Computed values

Compound & System & Method & Remark & Adsorption-induced vacuum level shift ΔE$_{vac}$ (relative to the surface without adsorbate) [eV] \\
\hline
α-cristobalite SiO2(101) with 4.9 single silanols per nm² & adsorbed product of the step O-AlMe(OiPr)* + H → O-Al(OiPr)* + CH4 (earlier: AlMe2(OiPr) monomer binds at O-H and loses Me as CH4), coverage 0.61 per nm² & r2SCAN on r2SCAN+rVV10 geometries & the product may have lower forms & -0.18 \\